Calculated properties

Compound; Space group; System; Functional; Lowest optical phonon at the zone centre (negative if imaginary) [cm⁻¹]
Au2HfSc2; P-3m1; -; DFT (PBEsol); 63.35
PdY4Zn; P4/mmm; -; SevenNet-0 (machine-learned potential); 39.67
LuS4Ta; C2/c; uniaxial strain ∥ [001]: +1.5%; PET-MAD-S 1.6 (machine-learned potential); 69.44
rock-salt PbSe; Fm-3m; -0.5% biaxial strain in the (110) plane; rVV10; 40.07